DFT results

crystal	symmetry	system	measured	theory	CBM effective mass [m₀]
hexagonal Ba3OsN3	P63/m	-	-	r2SCAN+rVV10	1.56
CaAl4O7	C2/c	-	-	HSE06 with spin-orbit coupling where it matters, over all directions	0.44
ilmenite-type ZnTiO3	R-3	-	-	r2SCAN+rVV10	3.63
CaInO2Cl	C2/m	-	-	r2SCAN+rVV10	0.42
InGaO3	R-3	carriers: electrons	-	HSE06 with spin-orbit coupling where it matters, over all directions	0.23
orthorhombic Cd4TeSe3	Pmm2	-	-	r2SCAN+rVV10, without spin-orbit coupling, over all directions	0.10
orthorhombic In2TiO5	Pnma	-	-	HSE06 with spin-orbit coupling where it matters, over all directions	0.33
hexagonal Cd4ZnS5	P63mc	-	-	r2SCAN, without spin-orbit coupling, over all directions	0.18
γ-In2Se3	P61	-	In2Se3 (phase not stated): electron mass = 0.24 m_e	r2SCAN+rVV10, without spin-orbit coupling, over all directions	0.16
orthorhombic In2TeS2	Cmc21	-	-	r2SCAN+rVV10, without spin-orbit coupling, over all directions	0.22
tetragonal BiGa2S4	P4/nnc	-	-	r2SCAN+rVV10, without spin-orbit coupling, over all directions	2.79
perovskite CaCrO3	-	-	-	r2SCAN+U+rVV10, without spin-orbit coupling, over all directions	9.73